Simulation summary

Q: What does r²SCAN give for Ga(Ge) in orthorhombic Ti2MoGe2Si4 (C222) (1 in 8)?
A: The unit-cell parameter a is 4.754 angstrom, the unit-cell parameter b is 8.268 angstrom, the lattice parameter c is 6.550 angstrom, the average bond length at the dopant site (10 nearest neighbors) is 2.687 angstrom and the per-atom volume change ΔV/V0 is 0.052 %.

Q: What does PBEsol give for Mo(Ge) in hexagonal dinickel germanide (P6_3/mmc) (1 in 12)?
A: The unit-cell parameter a is 3.992 angstrom, the lattice parameter c is 5.001 angstrom, the average bond length at the dopant site (11 nearest neighbors) is 2.509 angstrom and the per-atom volume change ΔV/V0 is 0.726 %.

Task: estimate the r²SCAN result for tetragonal CaNi4Sb2 (P4_2/mnm).
Answer: unit-cell parameter a 7.624 angstrom and lattice parameter c 3.923 angstrom

Q: What does PBEsol give for MgSn2 (P-62m)?
A: The unit-cell parameter a is 5.736 angstrom.

Task: estimate the r2SCAN+D3(BJ) result for Sn(Ta) in 2H-tantalum disulfide (P6_3/mmc) (1 in 8).
Answer: unit-cell parameter a 3.355 angstrom, lattice parameter c 12.16 angstrom, average bond length at the dopant site (6 nearest neighbors) 2.572 angstrom and per-atom volume change ΔV/V0 2.656 %

Task: estimate the r2SCAN+rVV10 result for monoclinic Mo2Re2S5Te3 (Pm).
Answer: unit-cell parameter a 5.704 angstrom, unit-cell parameter b 3.248 angstrom and lattice parameter c 13.33 angstrom

Task: estimate the PBEsol result for monoclinic BaYMnS4 (P2_1/m).
Answer: unit-cell parameter a 6.457 angstrom, unit-cell parameter b 6.104 angstrom and lattice parameter c 8.453 angstrom

Q: What does r²SCAN give for Zr(Hf) (10-fold site) in tetragonal Hf4Ni3P8 (P-4m2) (12.5% Zr)?
A: The unit-cell parameter a is 3.578 angstrom, the lattice parameter c is 17.37 angstrom, the average bond length at the dopant site (10 nearest neighbors) is 2.756 angstrom and the per-atom volume change ΔV/V0 is 0.345 %.

Task: estimate the r²SCAN result for hexagonal Ba4Al5 (P6_3/mmc).
Answer: unit-cell parameter a 6.086 angstrom and lattice parameter c 18.04 angstrom
In the lab, it shows a = 6.092, c = 17.782 Å (single crystal, X-ray diffraction).

Q: What does r2SCAN+D3(BJ) give for NbMo3S4Se4 (Pmm2)?
A: The unit-cell parameter a is 3.279 angstrom, the unit-cell parameter b is 12.54 angstrom and the lattice parameter c is 5.676 angstrom.

Q: What does PBEsol give for P(O) (4-fold site) in orthorhombic ZnVO3 (Cmcm) (1 in 18)?
A: The unit-cell parameter a is 5.418 angstrom, the unit-cell parameter b is 10.24 angstrom, the lattice parameter c is 5.221 angstrom, the average bond length at the dopant site (4 nearest neighbors) is 2.276 angstrom and the per-atom volume change ΔV/V0 is 4.726 %.

Q: What does r²SCAN give for Pd substituting for Cu (next to 3 Ag and 9 Cu) in CoAg2Cu (P3m1) (11.1% Pd) (remark: doubtful: the cells may differ in a second way, such as a distortion that only some of them made, so their differences needn't come from the stated change)?
A: The unit-cell parameter a is 2.755 angstrom, the lattice parameter c is 26.56 angstrom, the average bond length at the dopant site (12 nearest neighbors) is 2.731 angstrom and the per-atom volume change ΔV/V0 is 1.061 %.

Q: What does PBEsol give for Ir substituting for Ge in Fe3Ge (Pm-3m) (1 in 8)?
A: The unit-cell parameter a is 3.590 angstrom, the average bond length at the dopant site (12 nearest neighbors) is 2.556 angstrom and the per-atom volume change ΔV/V0 is 0.520 %.

Q: What does r²SCAN give for monoclinic Ba5Mg4In4 (C2/m)?
A: The unit-cell parameter a is 18.99 angstrom, the unit-cell parameter b is 5.092 angstrom, the lattice parameter c is 13.43 angstrom, the crystal density is 4.496 g/cm^3, the average nearest-neighbor distance is 3.209 angstrom and the cell angle beta (conventional cell) is 135.0 deg.

Q: What does PBEsol give for Gd(Y) (12-fold site) in monoclinic Y3Cu4Si4 (C2/m) (1 in 9)?
A: The unit-cell parameter a is 7.660 angstrom, the unit-cell parameter b is 13.55 angstrom, the lattice parameter c is 4.100 angstrom, the average bond length at the dopant site (12 nearest neighbors) is 2.949 angstrom and the per-atom volume change ΔV/V0 is 0.203 %.

Task: estimate the r²SCAN result for Bi(Sb) in monoclinic In3AlP3Sb (Pm) (1 in 4).
Answer: unit-cell parameter a 7.300 angstrom, unit-cell parameter b 4.206 angstrom, lattice parameter c 7.351 angstrom, average bond length at the dopant site (4 nearest neighbors) 2.756 angstrom and per-atom volume change ΔV/V0 0.515 %